Calculated properties

We ran r2SCAN on ordered Zr$_{0.25}$Ti$_{0.75}$Re$_2$ (space group P3m1) and found that its density ρ is 14.51 g/cm3, its average distance from each atom to its closest neighbor is 2.690 angstrom, its cell length a is 5.190 angstrom, its cell parameter along the c axis is 8.460 angstrom, its average distance between Zr and its 16 nearest neighbours is 3.084 angstrom and its average distance between Ti and its 16 nearest neighbours is 3.066 angstrom.
We ran r2SCAN on Mn4Fe8CoNi3 (space group I4mm) and found that its density ρ is 7.785 g/cm3, its average distance from each atom to its closest neighbor is 2.471 angstrom, its cell length a is 5.698 angstrom, its cell parameter along the c axis is 11.85 angstrom, its average distance between Co and its 8 nearest neighbours is 2.478 angstrom and its average distance between Ni and its 8 nearest neighbours is 2.496 angstrom.
When ordered HfSnSe$_{3.5}$S$_{0.5}$ (space group Cm) is calculated with PBE+D3(BJ), the density ρ is 6.535 g/cm3, the average distance from each atom to its closest neighbor is 2.662 angstrom, the cell length a is 25.34 angstrom, the unit-cell parameter b is 3.761 angstrom, the cell parameter along the c axis is 6.507 angstrom and the lattice parameter β (conventional cell) is 104.9 deg.
When Sr$_3$Zn$_6$AsP$_2$Sb$_3$ (space group P31m) is calculated with PBEsol, the density ρ is 5.457 g/cm3, the average distance from each atom to its closest neighbor is 2.649 angstrom, the cell length a is 7.427 angstrom, the cell parameter along the c axis is 7.372 angstrom, the average distance between As and its 4 nearest neighbours is 2.610 angstrom and the average distance between P and its 4 nearest neighbours is 2.514 angstrom.
We ran r2SCAN on FeCo$_3$Ni$_4$B$_4$ (space group Amm2) and found that its density ρ is 8.145 g/cm3, its average distance from each atom to its closest neighbor is 2.083 angstrom, its cell length a is 4.188 angstrom, its unit-cell parameter b is 7.120 angstrom, its cell parameter along the c axis is 6.982 angstrom and its average distance between Fe and its 15 nearest neighbours is 2.477 angstrom.
We ran PBEsol on ordered Si$_{0.375}$Ge$_{0.625}$ (space group P$\bar{4}$3m) and found that its density ρ is 4.257 g/cm3, its average distance from each atom to its closest neighbor is 2.415 angstrom, its cell length a is 5.588 angstrom, its average distance between Ge and its 4 nearest neighbours is 2.425 angstrom and its average distance between Si and its 4 nearest neighbours is 2.411 angstrom.
We ran PBE on Ir$_3$Pd (space group Pm$\bar{3}$m) and found that its density ρ is 19.34 g/cm3, its average distance from each atom to its closest neighbor is 2.748 angstrom, its cell length a is 3.886 angstrom, its average distance between Pd and its 12 nearest neighbours is 2.748 angstrom and its average distance between Ir and its 12 nearest neighbours is 2.748 angstrom.
We ran PBEsol on Sb2SeSI2 (space group Pmn21) and found that its density ρ is 5.138 g/cm3, its average distance from each atom to its closest neighbor is 2.762 angstrom, its cell length a is 4.075 angstrom, its unit-cell parameter b is 10.20 angstrom, its cell parameter along the c axis is 9.459 angstrom and its average distance between S and its 3 nearest neighbours is 2.628 angstrom.
In the lab, SrPbO3 (orthorhombic distorted perovskite, Pnma) shows a density of 7.79 g/cm³. When strontium plumbate (space group Imma) is calculated with r2SCAN, the density ρ is 7.629 g/cm3, the average distance from each atom to its closest neighbor is 2.235 angstrom, the cell length a is 5.934 angstrom, the unit-cell parameter b is 8.394 angstrom, the cell parameter along the c axis is 5.993 angstrom and the average distance between Sr and its 5 nearest neighbours is 2.570 angstrom.
When Ag$_3$InS$_2$ (space group Ibam) is calculated with PBEsol, the density ρ is 5.751 g/cm3, the average distance from each atom to its closest neighbor is 2.443 angstrom, the cell length a is 7.550 angstrom, the unit-cell parameter b is 9.235 angstrom, the cell parameter along the c axis is 8.324 angstrom and the average distance between In and its 4 nearest neighbours is 2.982 angstrom.
We ran PBE on InAl3N2As2 (space group Pm) and found that its density ρ is 4.348 g/cm3, its average distance from each atom to its closest neighbor is 2.070 angstrom, its cell length a is 6.072 angstrom, its unit-cell parameter b is 3.627 angstrom, its cell parameter along the c axis is 6.479 angstrom and its lattice parameter β (conventional cell) is 90.15 deg.
When Ca3ZnF8 (space group Pm-3m) is calculated with r2SCAN, the density ρ is 3.708 g/cm3, the average distance from each atom to its closest neighbor is 2.258 angstrom, the cell length a is 5.327 angstrom, the average distance between Ca and its 8 nearest neighbours is 2.332 angstrom and the average distance between Zn and its 8 nearest neighbours is 2.233 angstrom.
We ran PBE on RuIrW$_2$O$_{10}$ (space group Cm) and found that its density ρ is 7.319 g/cm3, its average distance from each atom to its closest neighbor is 1.897 angstrom, its cell length a is 7.916 angstrom, its unit-cell parameter b is 7.556 angstrom, its cell parameter along the c axis is 6.534 angstrom and its lattice parameter β (conventional cell) is 107.6 deg.
Experimentally, CO2 (cubic, Pa-3) has a density of 1.56 g/cm³ (194 K). When α-cristobalite-like carbon dioxide (space group P4$_1$2$_1$2) is calculated with PBEsol, the density ρ is 3.235 g/cm3, the average distance from each atom to its closest neighbor is 1.370 angstrom, the cell length a is 4.024 angstrom, the cell parameter along the c axis is 5.580 angstrom and the average distance between C and its 4 nearest neighbours is 1.393 angstrom.
We ran PBEsol on Sn$_5$Pb$_3$S$_2$Se$_2$Te$_4$ (space group P1) and found that its density ρ is 7.013 g/cm3, its average distance from each atom to its closest neighbor is 2.922 angstrom, its cell length a is 7.488 angstrom, its unit-cell parameter b is 8.677 angstrom, its cell parameter along the c axis is 8.696 angstrom and its average distance between Pb and its 6 nearest neighbours is 3.086 angstrom.
When HfSc$_3$Ga$_2$Al$_2$ (space group C2/m) is calculated with PBE, the density ρ is 5.537 g/cm3, the average distance from each atom to its closest neighbor is 2.954 angstrom, the cell length a is 10.07 angstrom, the unit-cell parameter b is 6.178 angstrom, the cell parameter along the c axis is 6.168 angstrom and the lattice parameter β (conventional cell) is 127.6 deg.
When Na2Mg2SbP (space group Cm) is calculated with r2SCAN, the density ρ is 2.408 g/cm3, the average distance from each atom to its closest neighbor is 2.716 angstrom, the cell length a is 20.73 angstrom, the unit-cell parameter b is 4.517 angstrom, the cell parameter along the c axis is 7.828 angstrom and the lattice parameter β (conventional cell) is 111.5 deg.
We ran r2SCAN on ordered Cs$_{0.25}$K$_{0.75}$TlO (space group P1) and found that its density ρ is 6.221 g/cm3, its average distance from each atom to its closest neighbor is 2.469 angstrom, its cell length a is 6.992 angstrom, its unit-cell parameter b is 7.328 angstrom, its cell parameter along the c axis is 7.333 angstrom and its average distance between K and its 3 nearest neighbours is 2.710 angstrom.
We ran PBEsol on La$_4$AgAuCu$_2$Se$_8$ (space group P2) and found that its density ρ is 7.195 g/cm3, its average distance from each atom to its closest neighbor is 2.594 angstrom, its cell length a is 7.576 angstrom, its unit-cell parameter b is 6.426 angstrom, its cell parameter along the c axis is 7.676 angstrom and its lattice parameter β (conventional cell) is 90.22 deg.
When ordered SbSn$_{1.75}$Ge$_{0.25}$ (space group P2) is calculated with PBEsol, the density ρ is 7.226 g/cm3, the average distance from each atom to its closest neighbor is 2.994 angstrom, the cell length a is 3.136 angstrom, the unit-cell parameter b is 24.86 angstrom, the cell parameter along the c axis is 4.383 angstrom and the lattice parameter β (conventional cell) is 110.8 deg.
We ran rVV10 on ordered Sn$_{0.5}$Ge$_{0.5}$Sb$_2$Se$_2$Te$_2$ (space group Cm) and found that its density ρ is 5.820 g/cm3, its average distance from each atom to its closest neighbor is 2.907 angstrom, its cell length a is 27.31 angstrom, its unit-cell parameter b is 4.267 angstrom, its cell parameter along the c axis is 7.397 angstrom and its lattice parameter β (conventional cell) is 95.11 deg.
When Zn$_3$Cd$_2$HgS$_6$ (space group P1) is calculated with r2SCAN, the density ρ is 5.029 g/cm3, the average distance from each atom to its closest neighbor is 2.386 angstrom, the cell length a is 6.513 angstrom, the unit-cell parameter b is 6.901 angstrom, the cell parameter along the c axis is 6.904 angstrom and the average distance between Hg and its 4 nearest neighbours is 2.555 angstrom.
We ran PBEsol on CuZnCdScS$_4$ (space group I$\bar{4}$) and found that its density ρ is 4.101 g/cm3, its average distance from each atom to its closest neighbor is 2.341 angstrom, its cell length a is 5.498 angstrom, its cell parameter along the c axis is 11.10 angstrom, its average distance between Zn and its 4 nearest neighbours is 2.322 angstrom and its average distance between Cd and its 4 nearest neighbours is 2.516 angstrom.
We ran r2SCAN on Ti$_3$SiO$_8$ (space group Immm) and found that its density ρ is 4.249 g/cm3, its average distance from each atom to its closest neighbor is 1.854 angstrom, its cell length a is 5.805 angstrom, its unit-cell parameter b is 6.336 angstrom, its cell parameter along the c axis is 6.369 angstrom and its average distance between Ti and its 6 nearest neighbours is 1.956 angstrom.